DFT results

Task: estimate the PBE result for the (10-11) surface of TiO2 (space group P6222) (7.8 Å film).
Answer: computed minimum direct band gap 3.529 eV
Measurements on bulk TiO2 (anatase, I41/amd) find a smallest direct gap of 3.5 eV.